[r2SCAN+rVV10] Nb2 Se5 Zn2 (space group No. 143): computed band gap Eg = 0.00 eV
[DFT-r2SCAN] W1 Zr1 (space group No. 150): enthalpy of formation = -0.07 eV atom⁻¹
[DFT-r2SCAN] vanadium dioxide fluoride (space group No. 1): electronic part of the relative permittivity at the r²SCAN level = 4.84
[DFT-r2SCAN] YAl2Si2 (space group P-3m1), (01-12) surface: γ_surf = 0.88 J m⁻²